First-principles data

r2SCAN with semicore states run on a-InGaZnO4 at a low density of 4.75 g/cm³, Ga atom (bonded to 5 O at 1.85 to 2.15 Å), quenched sample no. 8, free of defects (remark: such values missed their lab check; a learned potential made the glass) finished: ⁷¹Ga quadrupolar coupling constant C_Q = -26.5 MHz